r²SCAN predicts that W diffusion along the (11-23)[1-100] symmetric tilt grain boundary in hcp Ru (remark: this method missed its lab check) has a segregation energy from its most stable site in bulk Ru (negative if bound) of -0.30 eV.